First-principles data

rev-vdW-DF2 run on Mo((CH3)3CN)2(N(CH3)2)2 adsorbed on Mo(111) (remark: this method missed its lab check; some starts fell apart, so it may be short-lived) finished: adsorbate binding energy (negative = attractive) = -4.77 eV, E_f (vs. Mo(s), CH4(g), NH3(g), H2(g)) = 5.75 eV
HSE06-D3//r²SCAN+rVV10 run on Co(acac)2 on the hydroxylated α-Al2O3(0001) surface with 15.3 bridging OH per square nanometre, molecular adsorption, coverage 0.73 nm⁻² (remark: not checked against measurements) finished: electronic adsorption energy ΔE_ads, exothermic negative = -1.98 eV